Calculated properties

formula  symmetry  case  method  calculated smallest valence-to-conduction band gap at the same k-point [eV]
GaS  -  freestanding sheet, uniaxially strained in-plane by -0.75%, normal to a shortest lattice vector  HSE06@PBE  3.939
H2YGaO4  Pm  biaxial ε_∥ = -1%, (001) plane  HSEsol  4.937